Calculated properties

compound & space group & theory & E$_{form}$ [eV per atom] \\
\hline
Cu1 Mo2 O7 & #5 & r2SCAN & -1.77 \\
Ag2 Hg1 Se4 Sn1 & #121 & r2SCAN+rVV10 & -0.26 \\
potassium ditungstate (K$_2$W$_2$O$_7$) & #14 & r2SCANh & -2.37 \\
W4Re2CN & P-6m2 & r2SCAN & -0.06 \\